- Mn2 Nb1 O7 P1 in Cm, No. 8, temp. 300 K: r2SCAN+U phononic part of the thermal conductivity for heat flow along the crystallographic a axis 2.7 W m-1 K-1, κL along b 2.2 W m-1 K-1, lattice part of the thermal conductivity along c 2.6 W m-1 K-1
- Ni2InSbO6 in R3, at 600 K: r2SCAN+U phononic part of the thermal conductivity for heat flow along the crystallographic a axis 5.9 W m-1 K-1, κL along b 5.9 W m-1 K-1, lattice part of the thermal conductivity along c 6.2 W m-1 K-1
- S2 Se3 Sr6 Te1 in C2/m, No. 12, temp. 300 K: r2SCAN+rVV10 phononic part of the thermal conductivity for heat flow along the crystallographic a axis 4.7 W m-1 K-1, κL along b 5.5 W m-1 K-1, lattice part of the thermal conductivity along c 4.7 W m-1 K-1
- Ag1 F6 Sn1 in P-1, No. 2, temp. 300 K: r2SCAN lattice contribution to the thermal conductivity 2.6 W m-1 K-1, monoisotopic lattice thermal conductivity 2.6 W m-1 K-1, lattice thermal conductivity including grain-boundary scattering (100 nm grains) 2.3 W m-1 K-1, phonon thermal diffusivity Dph 1.1 mm²/s, CV/V 2.43 MJ/(m³ K), heat-capacity-weighted anharmonic linewidth-to-frequency ratio in percent 4.9
- litharge (lead(II) oxide), temp. 300 K: r2SCAN+rVV10 lattice contribution to the thermal conductivity 7.4 W m-1 K-1, monoisotopic lattice thermal conductivity 7.4 W m-1 K-1, lattice thermal conductivity including grain-boundary scattering (100 nm grains) 5.5 W m-1 K-1, phonon thermal diffusivity Dph 4.0 mm²/s, CV/V 1.84 MJ/(m³ K), heat-capacity-weighted anharmonic linewidth-to-frequency ratio in percent 3.2 [observed: PbO (phase not stated): thermal conductivity 2.77 W/(m K) (ceramic, 310.9 K, bulk density 7.98 g/cm3)]
- Fe1 Mn1 O12 P3 Ti1 in R3c, No. 161, temp. 300 K: r2SCAN+U lattice contribution to the thermal conductivity 2.6 W m-1 K-1, monoisotopic lattice thermal conductivity 2.7 W m-1 K-1, lattice thermal conductivity including grain-boundary scattering (100 nm grains) 2.1 W m-1 K-1, phonon thermal diffusivity Dph 1.2 mm²/s, CV/V 2.21 MJ/(m³ K), heat-capacity-weighted anharmonic linewidth-to-frequency ratio in percent 3.7
- O8 P2 W1 in C2/m, No. 12, temp. 300 K: r2SCAN+rVV10 lattice contribution to the thermal conductivity 4.7 W m-1 K-1, monoisotopic lattice thermal conductivity 4.7 W m-1 K-1, lattice thermal conductivity including grain-boundary scattering (100 nm grains) 3.4 W m-1 K-1, phonon thermal diffusivity Dph 2.2 mm²/s, CV/V 2.18 MJ/(m³ K), heat-capacity-weighted anharmonic linewidth-to-frequency ratio in percent 2.1
- La1 S3 Sc1 in Pnma, No. 62, temp. 600 K: r2SCAN phononic part of the thermal conductivity for heat flow along the crystallographic a axis 1.5 W m-1 K-1, κL along b 1.4 W m-1 K-1, lattice part of the thermal conductivity along c 1.2 W m-1 K-1
- Ag1 O8 S2 Sr1 in P-1, No. 2, temp. 300 K: r2SCAN phononic part of the thermal conductivity for heat flow along the crystallographic a axis 1.9 W m-1 K-1, κL along b 1.4 W m-1 K-1, lattice part of the thermal conductivity along c 1.3 W m-1 K-1
- Hf2 S6 Te1 in C2/m, No. 12, temp. 300 K: r2SCAN+rVV10 phononic part of the thermal conductivity for heat flow along the crystallographic a axis 3.3 W m-1 K-1, κL along b 5.5 W m-1 K-1, lattice part of the thermal conductivity along c 2.5 W m-1 K-1
- Al10 V1 in Fd-3m, No. 227, temp. 600 K: r2SCAN (remark: metallic, and in good metals electrons carry most of the heat; the lattice part leaves out scattering by electrons, so may be too high) lattice contribution to the thermal conductivity 1.4 W m-1 K-1, monoisotopic lattice thermal conductivity 1.4 W m-1 K-1, lattice thermal conductivity including grain-boundary scattering (100 nm grains) 1.3 W m-1 K-1, phonon thermal diffusivity Dph 0.59 mm²/s, CV/V 2.39 MJ/(m³ K), heat-capacity-weighted anharmonic linewidth-to-frequency ratio in percent 5.7
- AgCrO2 (silver chromite) in P2/c, No. 13, temp. 300 K: r2SCAN+U lattice contribution to the thermal conductivity 42 W m-1 K-1, monoisotopic lattice thermal conductivity 43 W m-1 K-1, lattice thermal conductivity including grain-boundary scattering (100 nm grains) 24 W m-1 K-1, phonon thermal diffusivity Dph 16 mm²/s, CV/V 2.66 MJ/(m³ K), heat-capacity-weighted anharmonic linewidth-to-frequency ratio in percent 0.56
- MgZn3(CO3)4 in R-3, at 300 K: r2SCAN lattice contribution to the thermal conductivity 4.8 W m-1 K-1, monoisotopic lattice thermal conductivity 4.9 W m-1 K-1, lattice thermal conductivity including grain-boundary scattering (100 nm grains) 3.7 W m-1 K-1, phonon thermal diffusivity Dph 1.8 mm²/s, CV/V 2.74 MJ/(m³ K), heat-capacity-weighted anharmonic linewidth-to-frequency ratio in percent 2.0
- La1 Ni1 O6 Ru1 Sr1 in Pc, No. 7, temp. 600 K: r2SCAN+U phononic part of the thermal conductivity for heat flow along the crystallographic a axis 2.2 W m-1 K-1, κL along b 2.0 W m-1 K-1, lattice part of the thermal conductivity along c 2.2 W m-1 K-1
- Al3 B1 C3 in P63cm, No. 185, temp. 600 K: r2SCAN phononic part of the thermal conductivity for heat flow along the crystallographic a axis 26 W m-1 K-1, κL along b 26 W m-1 K-1, lattice part of the thermal conductivity along c 6.8 W m-1 K-1
- ordered Ba0.5Ca0.5AgP in P-3m1, No. 164, temp. 300 K: r2SCAN lattice contribution to the thermal conductivity 2.6 W m-1 K-1, monoisotopic lattice thermal conductivity 2.6 W m-1 K-1, lattice thermal conductivity including grain-boundary scattering (100 nm grains) 2.0 W m-1 K-1, phonon thermal diffusivity Dph 1.5 mm²/s, CV/V 1.69 MJ/(m³ K), heat-capacity-weighted anharmonic linewidth-to-frequency ratio in percent 2.0
- Cu1 O8 P2 Zn2 in P-1, No. 2, temp. 300 K: r2SCAN lattice contribution to the thermal conductivity 6.9 W m-1 K-1, monoisotopic lattice thermal conductivity 7.0 W m-1 K-1, lattice thermal conductivity including grain-boundary scattering (100 nm grains) 4.3 W m-1 K-1, phonon thermal diffusivity Dph 2.7 mm²/s, CV/V 2.53 MJ/(m³ K), heat-capacity-weighted anharmonic linewidth-to-frequency ratio in percent 1.9
- tetradymite-type Bi2TeSe2, temp. 600 K: r2SCAN+rVV10 lattice contribution to the thermal conductivity 0.89 W m-1 K-1, monoisotopic lattice thermal conductivity 0.89 W m-1 K-1, lattice thermal conductivity including grain-boundary scattering (100 nm grains) 0.74 W m-1 K-1, phonon thermal diffusivity Dph 0.67 mm²/s, CV/V 1.33 MJ/(m³ K), heat-capacity-weighted anharmonic linewidth-to-frequency ratio in percent 7.7
- Cr4 Fe1 Li1 O8 in F-43m, No. 216, temp. 600 K: r2SCAN+U lattice contribution to the thermal conductivity 17 W m-1 K-1, monoisotopic lattice thermal conductivity 17 W m-1 K-1, lattice thermal conductivity including grain-boundary scattering (100 nm grains) 9.4 W m-1 K-1, phonon thermal diffusivity Dph 4.5 mm²/s, CV/V 3.72 MJ/(m³ K), heat-capacity-weighted anharmonic linewidth-to-frequency ratio in percent 1.0
- Ga4 Mg1 Mn1 Se8 in C2, No. 5, temp. 600 K: r2SCAN+rVV10 phononic part of the thermal conductivity for heat flow along the crystallographic a axis 2.5 W m-1 K-1, κL along b 3.6 W m-1 K-1, lattice part of the thermal conductivity along c 2.4 W m-1 K-1
- Ge1 O1 Se2 Sr1 in P212121, No. 19, temp. 600 K: r2SCAN phononic part of the thermal conductivity for heat flow along the crystallographic a axis 0.83 W m-1 K-1, κL along b 0.52 W m-1 K-1, lattice part of the thermal conductivity along c 0.53 W m-1 K-1
- Tb1 Te2 Tl1 in R-3m, No. 166, temp. 300 K: r2SCAN+rVV10 phononic part of the thermal conductivity for heat flow along the crystallographic a axis 1.4 W m-1 K-1, κL along b 1.4 W m-1 K-1, lattice part of the thermal conductivity along c 1.2 W m-1 K-1
- Bi2 O2 S3 Sr2 in C2/m, No. 12, temp. 300 K: r2SCAN lattice contribution to the thermal conductivity 1.7 W m-1 K-1, monoisotopic lattice thermal conductivity 1.7 W m-1 K-1, lattice thermal conductivity including grain-boundary scattering (100 nm grains) 1.5 W m-1 K-1, phonon thermal diffusivity Dph 1.1 mm²/s, CV/V 1.65 MJ/(m³ K), heat-capacity-weighted anharmonic linewidth-to-frequency ratio in percent 3.9
- Cl2 Cu3 O4 Sr2 in I4/mmm, No. 139, temp. 600 K: r2SCAN lattice contribution to the thermal conductivity 2.1 W m-1 K-1, monoisotopic lattice thermal conductivity 2.1 W m-1 K-1, lattice thermal conductivity including grain-boundary scattering (100 nm grains) 1.9 W m-1 K-1, phonon thermal diffusivity Dph 0.92 mm²/s, CV/V 2.31 MJ/(m³ K), heat-capacity-weighted anharmonic linewidth-to-frequency ratio in percent 6.8